Compound & Space group & Case & Method & Remark & Result \\
\hline
RbYIn$_2$I$_6$ & R3, no. 146 & - & PBEsol & - & computed maximum gap around the Fermi energy 2.103 eV; computed occupied-unoccupied gap 2.103 eV \\
InGeS$_3$ & C2/m, no. 12 & - & rVV10 & doubtful & hole effective mass (harmonic mean over directions) 0.596 m0 \\
Mg$_2$Al$_3$B$_{10}$ & P6/mmm, no. 191 & point defect Ga$_{Al}$ (site 1 of 2), 8.33% Ga doping & r2SCAN & - & unit cell dimension a 3.025 Å; cell parameter along the c axis 16.72 Å; mean dopant–neighbour distance over the 12 closest atoms 2.370 Å; relative change in mean atomic volume 0.481 % \\
Y$_2$NbFeSi$_2$ & P$\bar{4}$m2, no. 115 & point defect Ru$_{Fe}$, on 1 of 4 sublattice sites & MS1 & doubtful: it includes the strain energy of another functional's geometry & substitution energy -0.4 eV \\
Nb$_3$WMo$_8$ & Immm, no. 71 & - & HSE06 & - & near-Fermi-level density of states (DOS, window half-width ≈ 0.4 eV) 0.402 states/eV per atom \\
LuLi$_3$Ag$_2$ & C2/m, no. 12 & - & r2SCAN & doubtful: the cell and its end members may not have kept one structure & energy of mixing ΔE$_{mix}$ (reference states: LuAg$_5$ and LuLi$_5$, both in space group C2/m) -96.58 meV atom⁻¹ \\
Zr4CuGa & P4/mcc & (101) surface, 8.1 Å film & HSE06 & - & near-Fermi-level density of states (DOS, window half-width ≈ 0.2 eV) 0.702 states/eV per atom \\
LaCo$_4$B$_4$ & P4$_2$/n, no. 86 & (001) slab, 3.8 Å thin film & WC & doubtful: it includes the strain energy of another functional's geometry & γ$_{surf}$ 2.9 J/m² \\
Mg2CdS2Se & Cmc21 & - & r2SCAN & - & CBM effective mass 0.24 m0 \\
Pb4CdSTe4 & R-3m & - & HSE06 & - & V/N 31 Å^3/atom \\
Ru$_3$RhPt & P3m1, no. 156 & point defect Pd$_{Rh}$ (next to 6 Rh and 6 Ru), 16.7% Pd doping & rMS-RPBEl & - & near-Fermi-level density of states (DOS, window half-width ≈ 0.4 eV) 1.067 states/eV per atom \\
Y10CdAg & I4/mmm & - & HSE06 & - & speed of sound (shear waves, polycrystal) 2.014 km/s; Debye temperature derived from elastic moduli 212.3 K \\
Mo3WSe4S4 & Cm & - & MACE-MPA-0+D3(BJ) (machine-learned potential) & - & formation energy -0.8 eV atom⁻¹ \\
TiCoP & Pnma & (010) surface, 7.0 Å film & PBEsol & - & E$_{vac}$ − E$_F$ 4.4 eV \\
In$_5$GaAl$_3$As$_9$ & P1, no. 1 & closely spaced dopants & HSE06 & - & computed maximum gap around the Fermi energy 1.130 eV; computed occupied-unoccupied gap 1.130 eV; binding energy E$_b$ of the defect pair (negative for attraction) -0.003 eV \\
Pt$_2$Ni$_2$Cu$_5$Al & C2, no. 5 & point defect Au$_{Cu}$ (next to 2 Al, 6 Cu, 2 Ni and 2 Pt), on 1 of 15 sublattice sites & r²SCAN+rVV10 & - & substitution energy 0.2 eV \\